Q: What does DFT-r2SCAN give for RbLiBeF4 (space group P63)?
A: The electronic contribution to the dielectric constant is 1.86.

Task: estimate the DFT-r2SCAN result for H2O (space group I41md).
Answer: electronic contribution to the dielectric constant 1.79, lowest zone-center optical phonon frequency 272 1/cm and maximum zone-center phonon frequency with LO-TO splitting 3377 1/cm
When H2O (ice, P63/mmc) is measured, the electronic permittivity is 1.72 (optical value).

Task: estimate the DFT-PBEsol result for Al<sub>2</sub>CaC<sub>2</sub> (space group P-3m1, #164).
Answer: electronic contribution to the dielectric constant 9.08, lowest zone-center optical phonon frequency 201 1/cm, maximum zone-center phonon frequency with LO-TO splitting 742 1/cm and average frequency ω<sub>avg</sub> of the polar lattice vibrations 306 1/cm

Task: estimate the DFT-r2SCAN result for Al2VO4(PO4) (space group P-4).
Answer: electronic contribution to the dielectric constant 2.33, lowest zone-center optical phonon frequency 13 1/cm and maximum zone-center phonon frequency with LO-TO splitting 1213 1/cm

Q: What does DFT-r2SCAN give for Ag2CdI4 (space group I-42m)?
A: The electronic contribution to the dielectric constant is 4.50.

Task: estimate the DFT-r2SCAN result for CsBF<sub>4</sub> (space group P4/n, #85).
Answer: electronic contribution to the dielectric constant 1.96, lowest optic-mode frequency ω<sub>opt</sub>,min 48 1/cm, maximum zone-center phonon frequency with LO-TO splitting 1129 1/cm and width of the negative-permittivity region between 770 and 1250 cm⁻¹ 73 1/cm

Q: What does DFT-r2SCAN give for Li6MgBr6Cl2 (space group Cm)?
A: The electronic contribution to the dielectric constant is 2.58, the lowest zone-center optical phonon frequency is 39 1/cm and the maximum zone-center phonon frequency with LO-TO splitting is 410 1/cm.

Q: What does DFT-r2SCAN give for NaMgAlF6 (space group Imma)?
A: The electronic contribution to the dielectric constant is 1.72, the lowest optic-mode frequency ω<sub>opt</sub>,min is 58 1/cm, the maximum zone-center phonon frequency with LO-TO splitting is 726 1/cm and the Pekar factor 1/ε<sub>∞</sub> − 1/ε_0 is 0.394.

Task: estimate the DFT-r2SCAN result for Li4BN2Cl (space group P4/mmm).
Answer: electronic contribution to the dielectric constant 2.84, lowest optic-mode frequency ω<sub>opt</sub>,min 122 1/cm, maximum zone-center phonon frequency with LO-TO splitting 1810 1/cm and Pekar factor 1/ε<sub>∞</sub> − 1/ε_0 0.188

Q: What does DFT-r2SCAN give for CdLuCsTe<sub>3</sub> (space group Cmcm, #63)?
A: The electronic contribution to the dielectric constant is 5.91, the lowest optic-mode frequency ω<sub>opt</sub>,min is 30 1/cm, the maximum zone-center phonon frequency with LO-TO splitting is 175 1/cm and the local-mode frequency of cesium with the rest of the lattice clamped is 48 1/cm.

Task: estimate the DFT-r2SCAN result for WRb<sub>2</sub>Se<sub>4</sub> (space group Pnma, #62).
Answer: electronic contribution to the dielectric constant 4.68

Q: What does DFT-r2SCAN give for GaTeI (space group P21/c)?
A: The electronic contribution to the dielectric constant is 6.42.

Q: What does DFT-HSE06 give for beta-Hf<sub>2</sub>O<sub>9</sub>P<sub>2</sub>?
A: The electronic contribution to the dielectric constant is 3.02, the lowest zone-center optical phonon frequency is 60 1/cm and the maximum zone-center phonon frequency with LO-TO splitting is 1317 1/cm.

Q: What does DFT-r2SCAN give for La<sub>2</sub>SiO<sub>4</sub>I<sub>2</sub> (space group P2<sub>1</sub>/c, #14)?
A: The electronic contribution to the dielectric constant is 3.86.

Q: What does DFT-r2SCAN give for InNaGe<sub>2</sub>O<sub>6</sub> pyroxene?
A: The electronic contribution to the dielectric constant is 3.27, the lowest optic-mode frequency ω<sub>opt</sub>,min is 84 1/cm, the maximum zone-center phonon frequency with LO-TO splitting is 917 1/cm and the Pekar factor 1/ε<sub>∞</sub> − 1/ε_0 is 0.187.

Q: What does DFT-r2SCAN give for ZrNaHO<sub>2</sub> (space group P4mm, #99)?
A: The electronic contribution to the dielectric constant is 4.17.